Formula; Symmetry; Method; Remark; Energy of mixing from YSc4GaN6 and YSc4AlN6 in the P3m1 structure [meV/atom]
ordered YSc4Al0.5Ga0.5N6; Cm; r²SCAN+rVV10; doubtful: it includes the strain energy of another functional's geometry; 0.165